crystal; space group; system; functional; remark; result
KInO2; R-3m, #166; V_K^×, 28-atom cell; DFT-r2SCAN; -; "total magnetic moment per cell 1 μ_B; largest atomic spin magnetic moment 0.104 μ_B"
TlSnCl3; R3c; In substituting for Sn, 1 in 6; r2SCAN0; -; calculated largest gap near EF 1.106 eV
CaCu2S2; P-3m1, #164; (11-20)-oriented surface, 3.8 Å film; DFT-PBEsol; -; E_vac − E_CBM 2.6 eV
iridium(III) sulfide (Ir2S3); Pbcn, #60; (010)-oriented surface, 12.0 Å film; mBEEF; -; ionization energy 5.7 eV
Ba3SrPt2O9; P-3m1, #164; -; BEEF-vdW; -; DOS within ~0.4 eV of EF 0.655 states/eV per atom
Ga5AlAs3Sb3; Cm; Te substituting for As (site 3 of 3), 1 in 9; DFT-PBEsol; doubtful; substitution energy E_sub 0.7 eV
Na3Cu2SbO6; C2/m; Bi substituting for Cu, 1 in 6; LDA+U; not the ground state; "total magnetic moment per cell 4 μ_B; largest atomic spin magnetic moment 0.592 μ_B"
β-gallium(II) sulfide; P6_3/mmc, #194; Ge_Ga, 1 in 16; r2SCAN+rVV10; doubtful; substitution energy E_sub 2.2 eV